DFT results

Compound & Case & Method & Remark & co-adsorption energy of the two reactant molecules (negative if bound) [eV] & Reaction energy ΔE_r (free reactants → free products) [eV] & ΔE_rxn from isolated reactants to adsorbed products (before desorption) [eV] & Combined desorption energy of the two volatile products [eV] \\
\hline
single-silanol-terminated (101) surface of α-cristobalite SiO2 with a hydroxyl density of 4.9 nm⁻² & etch step (*O)3Ge(OH) + HF(g) + H2O(g) → (*O)3GeF + H2O(g) + H2O(g) (HF replacing OH, with H2O as the proton's relay; Ge in place of the reacting Si atom), periodic slab with a lateral area of 1.63 nm² & HSE06-D3(BJ)//r2SCAN+rVV10 with a ωB97M-V cluster correction & not checked against measurements & -1.21 & -0.10 & -1.12 & 1.02 \\